Calculated properties

## rhombohedral Co5FeGa2 (space group No. 166)
r2SCAN results
D_calc: 8.84 g/cm³
energy relative to the most stable decomposition products: -3 meV atom⁻¹
cohesive energy Ec: 4.42 eV atom⁻¹
DOS at EF: 0.36 per eV per atom

## orthorhombic Ag2SeSiTe2 (space group No. 36), temperature: 300, bands: hse06, carriers: holes, doping: 19
phonons at Γ and the response to a field (r2SCAN+rVV10) results
low-frequency dielectric constant used as input to AMSET: 12.2
effective POP energy: 20 meV

## gurimite (barium orthovanadate)
a photodiode's simulation (drift-diffusion, with HSE06's gap and AMSET on r2SCAN's bands) results
product of 3 dB bandwidth and QE: 0.00 GHz
QE at 248 nm: 0.00 %

## tetragonal ordered BeGe0.5Si0.5N2 (space group No. 82)
r2SCAN, averaged at 300 K, over all directions results
⟨mh*⟩: 0.93 m₀

## monoclinic NiPd3Si4 (space group No. 11)
isotropic Eliashberg theory in r2SCAN results
r2SCAN-based critical temperature within the isotropic Migdal–Eliashberg formalism: 0.0 K

## Sr3CaN2Cl2 (space group Cm)
optB86b-vdW results
cell volume per atom: 22 Å³/atom

## monoclinic AgPRbS3 (space group No. 12)
r2SCAN results
shear modulus: 9 GPa
E-modulus: 22 GPa

## rhombohedral Ac4GeSe3 (space group No. 166)
r2SCAN results
D_calc: 7.71 g/cm³
energy relative to the most stable decomposition products: 46 meV atom⁻¹
cohesive energy Ec: 5.08 eV atom⁻¹
DOS at EF: 0.30 per eV per atom